Compound; Case; Functional; Remark; Result
A1 (fcc) Ir as an ideal crystal; tensile test along the (331) normal at 0 K with fixed in-plane lattice parameters and no shear, slip prevented by using the smallest cell, tension taken as positive; r2SCAN meta-GGA; -; "normal stress σ at a strain of 0% 0.0 GPa; normal stress σ at a strain of 3% 18.8 GPa; normal stress σ at a strain of 6% 31.9 GPa; normal stress σ at a strain of 9% 40.4 GPa; normal stress σ at a strain of 12% 45.0 GPa; normal stress σ at a strain of 15% 47.1 GPa"
S substituting for Cu at the Σ9 (221)[1-10] symmetric tilt grain boundary in fcc Cu; one S atom per 0.39 nm² of boundary, pulled along its normal at 0 K with the lateral lattice held, 80-site bicrystal 5.1 Å across at its narrowest with boundaries 12 Å apart, strain counted from the clean bicrystal's length, tension positive; r2SCAN meta-GGA; -; "normal stress σ at a strain of 0% -0.9 GPa; normal stress σ at a strain of 3% 4.4 GPa; normal stress σ at a strain of 6% 8.7 GPa; normal stress σ at a strain of 9% 11.4 GPa; normal stress σ at a strain of 10.5% 11.9 GPa; normal stress σ at a strain of 15% 9.8 GPa"
perfect crystal of C11b WSi2; tensile test along the (112) normal at 0 K with fixed in-plane lattice parameters and no shear, slip prevented by using the smallest cell, tension taken as positive; r2SCAN meta-GGA; -; "normal stress σ at a strain of 0% 0.0 GPa; normal stress σ at a strain of 3% 13.7 GPa; normal stress σ at a strain of 6% 24.0 GPa; normal stress σ at a strain of 9% 31.2 GPa; normal stress σ at a strain of 12% 35.6 GPa; normal stress σ at a strain of 15% 37.0 GPa"
a perfect crystal of CsCl-type IrAl; pulled normal to (112) at 0 K with the lateral lattice held and no shear, in its smallest cell, which allows no slip, tension positive; RPBE; -; "normal stress σ at a strain of 18% 28.0 GPa; normal stress σ at a strain of 21% 29.0 GPa; normal stress σ at a strain of 24% 29.5 GPa; normal stress σ at a strain of 27% 29.6 GPa; normal stress σ at a strain of 28.5% 29.7 GPa; normal stress σ at a strain of 29.25% 29.7 GPa"
Σ7 (321)[-111] symmetric tilt grain boundary in fcc Al; tension ⊥ GB, T = 0 K, fixed lateral cell, 52-site bicrystal, min. width 4.9 Å, GB–GB distance 14 Å, E_cut 450 eV, ε vs. clean bicrystal length, tension > 0; RPBE; not fully relaxed; normal stress σ at a strain of 27% 5.5 GPa
K substituting for Au at the Σ7 (321)[-111] symmetric tilt grain boundary in fcc Au; one K atom per 0.32 nm² of boundary, pulled along its normal at 0 K with the lateral lattice held, 44-site bicrystal 5.1 Å across at its narrowest with boundaries 12 Å apart, strain counted from the clean bicrystal's length, tension positive; RPBE; -; "normal stress σ at a strain of 18% 3.3 GPa; normal stress σ at a strain of 21% 4.6 GPa"
substitutionally Ga-doped Σ9 (221)[1-10] symmetric tilt boundary in fcc Ag; 0.51 nm² of GB area per Ga atom, stretched perpendicular to the GB plane at 0 K, in-plane lattice parameters fixed, bicrystal of 80 sites, 5.8 Å minimum width, GBs 14 Å apart, strain measured from the undoped bicrystal length, tension taken as positive; GGA-PBEsol; "not fully relaxed; a rearranged structure's, as it has already given way in part"; "normal stress σ at a strain of 16.5% 5.9 GPa; normal stress σ at a strain of 18% 6.1 GPa"